DFT results

According to optB88-vdW, the (110) surface of Hf-Pd-Au compound Hf2Pd2Au [Cmcm] (thickness t = 9.3 Å) has an electronic density of states near the Fermi level (within about 0.2 eV) of 0.707 states/eV per atom.
According to r2SCAN, the B19 MoRh (001) surface (thickness t = 14.3 Å) has an electronic density of states near the Fermi level (within about 0.2 eV) of 0.838 states/eV per atom.
At the PBEsol level, the (100) surface of WRuNi2 [I-4m2] (5.5 Å film) shows an electronic density of states near the Fermi level (within about 0.2 eV) of 1.280 states/eV per atom.
At the PBEsol level, the (110) surface of Nb-Au compound NbAu4 [I4/m] (thickness t = 13.5 Å) shows an electronic density of states near the Fermi level (within about 0.2 eV) of 0.604 states/eV per atom.
At the HLE17 level, the (0001) surface of Zn-Al compound Zn4Al3 [P6_3/m] (thickness t = 6.9 Å) shows an electronic density of states near the Fermi level (within about 0.2 eV) of 0.427 states/eV per atom.
At the r2SCAN level, the (11-20) surface of Mg-In compound Mg7In2 [P-31m] (thickness t = 11.0 Å) (remark: doubtful) shows an electronic density of states near the Fermi level (within about 0.2 eV) of 0.415 states/eV per atom.
At the HSE06 level, the (010) surface of zirconium chromium nitride (Zr2CrN3) [Immm] (thickness t = 4.5 Å) shows an electronic density of states near the Fermi level (within about 0.2 eV) of 0.190 states/eV per atom, a spin polarisation of the electronic states near the Fermi level of -31.83 % and a maximum site-projected spin moment of 2.996 Bohr magnetons.
According to r2SCAN, a (100) slab of Y-Zn-Al compound Y2Zn2Al (roughly 10 angstroms thick, using the ordered phase's crystallographic axes, outermost yttrium atoms replaced by scandium) has an electronic density of states near the Fermi level (within about 0.2 eV) of 0.875 states/eV per atom.